Q: What does TASK give for rutile SnO2 (P4_2/mnm) (strained +1.5% in shear between [100] and [001])?
A: The calculated band gap is 2.6 eV.
As measured, unstrained SnO2 (rutile, P42/mnm) has a band gap of 3.5 eV.